First-principles data

[Co(C₂H₂O₂S)(H₂O)₄] in water, octahedral, quartet, ligand bound by 1 carboxyl O and 1 thiol S; ligand, in any protonation state: thioglycolate / ωB97M-V/SMD//B3LYP-D4 with no outer waters / Co IAO atomic charge: 1.32 e / intrinsic atomic orbital charge on the thioglycolate ligand: -1.61 e / ⟨q_IAO⟩ of the H₂O ligands: 0.07 e / IAO charge on the most positive H: 0.430 e / Nα − Nβ on Co: 2.75
[Co(C₂H₄O₇P₂)(H₂O)₄]2- in aqueous media, octahedral, quartet, ligand bound by 2 phosphoryl O, protonated at alcohol O; ligand, in any protonation state: 1-hydroxyethane-1,1-diphosphonate / ωB97M-V/SMD//B3LYP-D4 with no outer waters / Co IAO atomic charge: 1.40 e / intrinsic atomic orbital charge on the 1-hydroxyethane-1,1-diphosphonate ligand: -3.47 e / ⟨q_IAO⟩ of the H₂O ligands: 0.02 e / IAO charge on the most positive H: 0.429 e / Nα − Nβ on Co: 2.79
[Co(OH)₂(H₂O)₄] in water, six-coordinate octahedral, total spin 3/2 / ωB97M-V/SMD//B3LYP-D4 with no outer waters / Co IAO atomic charge: 1.38 e / ⟨q_IAO⟩ of the H₂O ligands: 0.05 e / mean IAO partial charge on the OH ligands: -0.80 e / IAO charge on the most positive H: 0.422 e / Nα − Nβ on Co: 2.78
[Co(H₂PO₄)(H₂O)₅]⁺(aq), octahedral, quartet, ligand bound by 1 phosphoryl O, protonated at phosphoryl O ×2; ligand, in any protonation state: phosphate / ωB97M-V/SMD//B3LYP-D4 with no outer waters / Co IAO atomic charge: 1.43 e / IAO fragment charge of the H₂PO₄ ligand: -0.78 e / ⟨q_IAO⟩ of the H₂O ligands: 0.07 e / IAO charge on the most positive H: 0.437 e / Nα − Nβ on Co: 2.80
[Co(OH)(H₂O)₅]²⁺(aq), octahedral, spin multiplicity 1 / ωB97M-V/SMD//B3LYP-D4 with no outer waters / Co IAO atomic charge: 1.50 e / hydroxide ligand IAO charge: -0.52 e / ⟨q_IAO⟩ of the H₂O ligands: 0.21 e / IAO charge on the most positive H: 0.453 e
[Co(C₂H₇NO)(H₂O)₄]²⁺(aq), octahedral, quartet, ligand bound by 1 alcohol OH and 1 amine N, protonated at coordinated alcohol O; ligand, in any protonation state: ethanolamine / ωB97M-V/SMD//B3LYP-D4 with no outer waters / Co IAO atomic charge: 1.41 e / intrinsic atomic orbital charge on the ethanolamine ligand: 0.23 e / ⟨q_IAO⟩ of the H₂O ligands: 0.09 e / IAO charge on the most positive H: 0.435 e / Nα − Nβ on Co: 2.79
aqueous [Co(NH2OH)2(H2O)4]²⁺, octahedral, quartet, ligand bound by 1 O on N and 1 amine N, protonated at O on N and amine N; ligand, in any protonation state: hydroxylamine / ωB97M-V/SMD//B3LYP-D4 with no outer waters / Co IAO atomic charge: 1.40 e / average IAO charge per NH₂OH ligand: 0.11 e / ⟨q_IAO⟩ of the H₂O ligands: 0.09 e / IAO charge on the most positive H: 0.437 e / Nα − Nβ on Co: 2.77
aqueous [Co(CHO2)(H2O)5]⁺, octahedral, quartet, ligand bound by 1 carboxyl O; ligand, in any protonation state: formate / ωB97M-V/SMD//B3LYP-D4 with no outer waters / Co IAO atomic charge: 1.42 e / IAO fragment charge of the CHO₂ ligand: -0.76 e / ⟨q_IAO⟩ of the H₂O ligands: 0.07 e / IAO charge on the most positive H: 0.434 e / Nα − Nβ on Co: 2.80
[Co(SO₄)(H₂O)₅]⁺(aq), octahedral, singlet, ligand bound by 1 sulfuryl O; ligand, in any protonation state: sulfate / ωB97M-V/SMD//B3LYP-D4 with no outer waters / Co IAO atomic charge: 1.50 e / IAO fragment charge of the SO₄ ligand: -1.44 e / ⟨q_IAO⟩ of the H₂O ligands: 0.19 e / IAO charge on the most positive H: 0.455 e
aqueous [Co(P2O7)(H2O)4]²⁻, octahedral, quartet, ligand bound by 2 phosphoryl O; ligand, in any protonation state: pyrophosphate / ωB97M-V/SMD//B3LYP-D4 with no outer waters / Co IAO atomic charge: 1.41 e / IAO fragment charge of the P₂O₇ ligand: -3.51 e / ⟨q_IAO⟩ of the H₂O ligands: 0.02 e / IAO charge on the most positive H: 0.431 e / Nα − Nβ on Co: 2.79
[Co(NH₃)₂(OH)(H₂O)₃]⁺(aq), six-coordinate octahedral, total spin 3/2 / ωB97M-V/SMD//B3LYP-D4 with no outer waters / Co IAO atomic charge: 1.37 e / average IAO charge per NH3 ligand: 0.11 e / hydroxide ligand IAO charge: -0.80 e / ⟨q_IAO⟩ of the H₂O ligands: 0.07 e / IAO charge on the most positive H: 0.427 e / Nα − Nβ on Co: 2.76
aqueous [Co(HO2)2(H2O)3], trigonal bipyramidal, quartet, ligand bound by 2 O, protonated at O ×2; ligand, in any protonation state: peroxide / ωB97M-V/SMD//B3LYP-D4 with no outer waters / Co IAO atomic charge: 1.36 e / average IAO charge per HO₂ ligand: -0.75 e / ⟨q_IAO⟩ of the H₂O ligands: 0.05 e / IAO charge on the most positive H: 0.439 e / Nα − Nβ on Co: 2.71